Simulation summary

Q: What does optB88-vdW give for a Cd atom occupying a Mo lattice site in A15 Mo$_{3}$Ir (1 in every 24 substituted)?
A: The electronic density of states near the Fermi level (within about 0.4 eV) is 0.994 states/eV per atom.

Q: What does SCAN+rVV10 give for the (10-10) surface of Cd1 O3 Sr2 [No. 164] (thickness t = 15.4 Å) (remark: doubtful: the cells may differ in a second way, such as a distortion that only some of them made, so their differences needn't come from the stated change)?
A: The conduction band minimum below the vacuum level is 2.0 eV.